Calculated properties

isolated neutral Tc–Pt atom pair, lowest-lying state found, measured from the free-atom dissociation limit
functional: scalar-relativistic ωB97M-V
remark: not checked against measurements
V(r = 0.4 Å): 7634.2 eV
V(r = 0.45 Å): 5306.1 eV
V(r = 0.5 Å): 3764.7 eV
V(r = 0.6 Å): 2044.8 eV
V(r = 0.7 Å): 1179.9 eV
V(r = 0.8 Å): 691.1 eV

an isolated pair of neutral Tc and Pb atoms, lowest electronic state found, relative to the separate atoms
functional: scalar-relativistic r2SCAN
remark: not checked against measurements
V(r = 0.4 Å): 7981.1 eV
V(r = 0.45 Å): 5573.8 eV
V(r = 0.5 Å): 4003.3 eV
V(r = 0.6 Å): 2217.5 eV
V(r = 0.7 Å): 1289.3 eV
V(r = 0.8 Å): 763.4 eV